According to HSE, ordered MgS0.5Se0.5 in #156 has a calculated band-gap energy of 3.90 eV. According to WC, YGaAl2N4 in #156 (same cell size and shape as ScGaAl2N4) has a calculated band-gap energy of 1.84 eV. According to GGA-PBEsol, CaMnBi2 in P4/nmm (+1.2% biaxial strain in the (100) plane) has a calculated band-gap energy of 0.00 eV. When unstrained CaMnBi2 (P4/nmm) is measured, the band gap is 0 eV (a metal, no gap). At the HSE06@PBE level, B2HfO5 in P21/c shows a calculated band-gap energy of 6.45 eV. At the PBE+D3(BJ) level, Ag2CuAl in #123 (at p = 4 GPa) shows a calculated band-gap energy of 0.00 eV. According to r²SCAN, Li2WO4 in #227 has a calculated band-gap energy of 5.11 eV. Experimentally, Li2WO4 (R-3) has an optical gap of 4.1 eV (direct allowed Tauc fit, UV-Vis Kubelka-Munk Tauc plot). At the LDA level, RuIr3Ni2Si3 in #156 (uniaxially strained by -3% along [0001], zero transverse strain) shows a calculated band-gap energy of 0.00 eV. At the HSE06@PBE level, orthorhombic tridymite (SiO2) in #20 (under uniaxial strain of +1.5% in the [010] direction) shows a calculated band-gap energy of 7.39 eV. Experiment gives unstrained SiO2 (phase not stated) a band gap of 9.0 eV (300 K).